Computed values

When the (110) facet of neptunium diantimonide (Cmce, No. 64) (8.6 Å film) is calculated with r²SCAN (remark: doubtful: it includes the strain energy of another functional's geometry), the surface energy γ is 0.51 J/m².
We ran r²SCAN on a substitutional Mo impurity at the Pt site in fluorite-type platinum dialuminide (1 in 16) and found that its substitutional energy is 4.65 eV.
We ran AM05 on In substituting for Zn (6-fold site) in ScZn2 (P63/mmc) (1 in 24) and found that its DOS within ~0.4 eV of EF is 0.866 states/eV per atom.
When barium fluosilicate (R-3m, No. 166) is calculated with rMS-RPBEl (remark: doubtful: it includes the strain energy of another functional's geometry), the formation energy is -3.34 eV per atom. In experiments on it, the formation enthalpy is -2894 kJ/mol (298 K).
We ran BEEF-vdW on the (11-20) facet of Ba2PdAu6Si (R-3m, No. 166) (9.9 Å film) and found that its calculated E_gap is 0.00 eV.
We ran r²SCAN on the (100) facet of Sc2Se (Pnma, No. 62) (3.6 Å film) and found that its mean nearest-neighbour (NN) spacing is 2.683 Å, its slab thickness between the outermost nuclei is 3.275 Å and its shortest interatomic contact is 2.655 Å.
We ran EV93 on Ca2Zn3Ga4Sn (P-4m2, No. 115) and found that its DOS within ~0.4 eV of EF is 0.253 states/eV per atom.
When PdHg (P213) is calculated with r2SCAN+D3(BJ)-ATM+SOC (remark: doubtful: it includes the strain energy of another functional's geometry), the formation energy is -0.20 eV per atom. Experiment gives PdHg (P4/mmm) a formation enthalpy of -11.3 kcal/mol.
We ran r²SCAN on a neutral Cl monovacancy in RbCl2F (P4/mmm, No. 123) (32-atom cell) (remark: doubtful: two programs disagree under PBEsol) and found that its highest spin moment of any atom is 0.541 Bohr magnetons.
We ran PBEsol on Fe2Pd9Ni (P4/mmm, No. 123) and found that its DOS within ~0.4 eV of EF is 1.133 states/eV per atom, its spin polarization near the Fermi level is -38.60 % and its highest spin moment of any atom is 3.282 Bohr magnetons.
When Rb2CuTaSe4 (Fddd) is calculated with HSE06, the calculated E_gap is 2.93 eV.
We ran HSE06 on the (110) surface of Fe3Pt2Ni (P4/mmm) (3.7 Å film) (remark: doubtful) and found that its electron work function is 4.63 eV.